Computed values

the study of doping limits (r²SCAN, against HSE06's band edges) gives Ca2PO3N (Pnma) a p-type doping limit above the valence-band top of 2.13 eV and a n-type doping limit below the conduction-band bottom of 2.36 eV.
r²SCAN+rVV10 gives Li2TcI6 (R-3) a largest atomic moment of 2.35 μB, a magnetisation of 0.00 T and a lead of parallel spins over the best other order of -9 meV per magnetic atom.
r2SCAN predicts that Zr7GeO16 (P1) has a shear modulus of 79 GPa and a Young's modulus of 207 GPa.
r²SCAN+U predicts that V2Mo2O11 (Pnma) has a shear modulus of 18 GPa and a Young's modulus of 46 GPa.
r2SCAN predicts that ScTiP (Pnma) has a density of 4.11 g/cm³, an energy above competing phases of 24 meV/atom, a cohesive energy of 5.25 eV/atom and a states at Fermi level of 0.46 per eV per atom.
r2SCAN predicts that a (0001)-oriented Pd7Ag6 surface (R-3m) has a work function of 4.18 eV.
HSE06 gives Tl2Ti4O9 (C2/m) a calculated band gap of 3.96 eV.
r²SCAN+rVV10 gives In5As3S3 (Pmm2) an energy of the cheapest swap of two unlike atoms of 2.91 eV.
r²SCAN+rVV10 gives MgCd2ZnO4 (Imma) a calculated band gap of 0.98 eV.
r²SCAN+U predicts that a neutral V vacancy in Mn2VO5 (Pnma) (V-rich) has a formation energy of 9.55 eV.
the study of adsorption in HSE06 (starting from r²SCAN's structures) gives a (20-1)-oriented Li5Cu7 surface (C2/m) (remark: on one of two sides that nearly tie) an adsorption energy of H by HSE06 of -0.42 eV and an adsorption energy of H less that of S by HSE06 of 2.11 eV.
r2SCAN predicts that CaCu5 (P6/mmm) has a volume of 14.7 Å³ per atom.
the study of adsorption in HSE06+D4 (starting from r²SCAN's structures) gives a (131)-oriented NbMoB3 surface (Cmcm) an adsorption energy of CO by HSE06+D4 of -1.69 eV.
r2SCAN gives a (211)-oriented CaMgAl surface (Imma) a work function of 3.44 eV.
HSE06 predicts that SrAl2Se4 (Cccm) has a calculated band gap of 4.04 eV.
r2SCAN predicts that MgHgS2 (P-4m2) has a shear modulus of 17 GPa and a Young's modulus of 47 GPa.
r2SCAN predicts that YFeAl5 (P4/mmm) has a magnetic moment of 0.00 μB per atom.
vdW-DF3-opt2 gives Ba2Ga (I4/mmm) a density of 4.65 g/cm³, an energy above competing phases of 0 meV/atom and a states at Fermi level of 0.67 per eV per atom.
HSE06 gives ZrGeO4 (I41/a) a formation energy of -2.66 eV per atom.
r2SCAN gives Ba3SrNb2O9 (P-3m1) a density of 5.86 g/cm³, an energy above competing phases of 8 meV/atom and a cohesive energy of 6.25 eV/atom.
r2SCAN gives BaYCuSe3 (Cmcm) a magnetic moment of 0.00 μB per atom.
r2SCAN predicts that PrZr6Sb7O24 (P1) (remark: 4f moments left out) has a magnetic moment of 0.00 μB per atom.
r2SCAN gives TaOsSi (P-62m) a volume of 14.8 Å³ per atom.
r²SCAN+D4 gives Nb5S2 (I4/mmm) an elongation of the equilibrium shape of 1, a flatness of the equilibrium shape of 5.82, a share of the equilibrium shape on its main form of face of 74 %, a mean surface energy of the equilibrium shape of 0.66 J/m², a formation energy of a 5 nm particle of -0.529 eV per atom and a sphericity of the equilibrium shape of 0.58.